{"compound": "CaFeGe2O6", "space_group": "C2/c", "method": "DFT-r2SCAN", "mean interatomic distance between calcium and its 8 nearest neighbouring atoms [Å]": 2.489}
{"compound": "BaCa2Ag3O6", "space_group": "No. 12", "method": "DFT-r2SCAN", "mean interatomic distance between calcium and its 8 nearest neighbouring atoms [Å]": 2.636}